Computed values

Q: What does DFT-r2SCAN give for SrYMg$_2$ (P4/mmm, #123)?
A: The wavelength at the reflectance minimum is 540 nm and the reflectance at the dip is 45 %.

Task: estimate the DFT-r2SCAN result for YMg$_2$Cr$_3$S$_8$ (R$\bar{3}$m, #166).
Answer: Neel temperature 60 K, magnetic ordering temperature in the mean-field approximation 127 K, T$_{CW}$ 110 K, spin wave (SW) bandwidth W$_{SW}$ 38 meV and largest spin-wave velocity 1.5 km/s

Task: estimate the DFT-r2SCAN result for Ca3Pt4Si4 (Immm).
Answer: interband imaginary permittivity ε″ at 0.5 eV 81, interband imaginary permittivity ε″ at 0.75 eV 45, interband imaginary permittivity ε″ at 1 eV 29, interband imaginary permittivity ε″ at 1.25 eV 22, interband imaginary permittivity ε″ at 1.5 eV 20 and interband imaginary permittivity ε″ at 2 eV 12

Q: What does DFT-r2SCAN give for NiCr$_2$Te$_4$ (Fd$\bar{3}$m, #227)?
A: The N(E$_F$) with SOC is 0.59 per eV per atom.

Task: estimate the DFT-r2SCAN result for SbAs$_3$ (Pmmn, #59).
Answer: orbital-resolved DOS at E$_F$ for Sb 5s (eV⁻¹ per Sb atom) 0.011, orbital-resolved DOS at E$_F$ for Sb 5p (eV⁻¹ per Sb atom) 0.059, orbital-resolved DOS at E$_F$ for As 4s (eV⁻¹ per As atom) 0.013 and orbital-resolved DOS at E$_F$ for As 4p (eV⁻¹ per As atom) 0.053

Q: What does r²SCAN+U give for RaYb2CoO5 (Immm)?
A: The cell volume per atom is 13.7 Å³ per atom.

Task: estimate the r²SCAN+rVV10 result for CaLaBi (I4/mmm, #139).
Answer: electric field gradient V$_{zz}$ at Ca -1.01 ×10²¹ V/m², Ca-site field-gradient asymmetry parameter 0.00, Ca quadrupolar coupling magnitude 0.996 MHz, highest Ca NQR frequency 0.213 MHz, electric field gradient V$_{zz}$ at La -15.1 ×10²¹ V/m² and La-site field-gradient asymmetry parameter 0.63

Task: estimate the DFT-r2SCAN result for Ca$_2$MnAs$_2$ (Ibam, #72).
Answer: mean Mn spin magnetic moment including the spin polarization it induces 4.67 Bohr magnetons

Q: What does DFT-r2SCAN give for NaCaYH$_6$ (P$\bar{6}$, #174)?
A: The E$_{form}$ is -0.62 eV/atom.

Q: What does DFT-r2SCAN give for MnSbS$_2$Cl (C2/m, #12)?
A: The electron effective mass is 0.53 m_0.

Task: estimate the r²SCAN+U result for Ni2V3W(PO4)6 (P1).
Answer: average QTAIM charge of Ni 1.46 e, average QTAIM charge of V 2.08 e, average QTAIM charge of W 2.99 e, average QTAIM charge of P 3.90 e and average QTAIM charge of O -1.48 e

Task: estimate the r²SCAN+rVV10 result for CsGaThS$_4$ (P2$_1$/m, #11).
Answer: m$_h$* along b 0.29 m_0, hole effective mass along [100] 3.2 m_0 and hole effective mass perpendicular to the ab plane 32 m_0